When a (100)-oriented surface of monoclinic TiVGeSi3 in C2 (6.3 Å film) is calculated with WC (remark: doubtful: it includes the strain energy of another functional's geometry), the surface formation energy is 2.06 J/m^2.
When the (111) surface of L12 ScIn3 in Pm-3m (7.7 Å film) is calculated with DFT (LDA) (remark: doubtful: it includes the strain energy of another functional's geometry), the surface formation energy is 0.88 J/m^2.